Calculated properties

r²SCAN predicts that tetragonal Sr₂ZrSnO₆ (I4/m) has a unit-cell edge length a of 5.743 Å, a lattice constant c of 8.277 Å, a mass per unit volume of 5.854 g/cc, a mean NN distance of 2.174 Å and a mean Sr–neighbor distance (8 nearest neighbors) of 2.748 Å.
GGA-PBE predicts that Mn substituting for Zn in CdZnO2 (Cm) (under +3% of biaxial strain in the (10-10) plane (on the ordered crystal's own axes), 11.1% Mn) has a unit-cell edge length a of 5.716 Å, a b of 3.520 Å, a lattice constant c of 6.118 Å, a ⟨dNN⟩ (dopant site, 4-fold coordination) of 2.039 Å and a relative change in mean atomic volume of 0.124 %.
PBE+D3(BJ) gives Sb substituting for V in MoVS4 (P-6m2) (1 in 4) a unit-cell edge length a of 3.207 Å, a lattice constant c of 11.82 Å, a ⟨dNN⟩ (dopant site, 6-fold coordination) of 2.537 Å and a relative change in mean atomic volume of 4.193 %.
GGA-PBE gives cubic MnS₂ (Pa-3) a unit-cell edge length a of 5.527 Å, a mass per unit volume of 4.683 g/cc, a mean NN distance of 2.285 Å and a shortest interatomic distance of 2.276 Å. When MnS2 (pyrite, Pa-3) is measured, the density is 3.4816 g/cm³ (301 K, X-ray diffraction).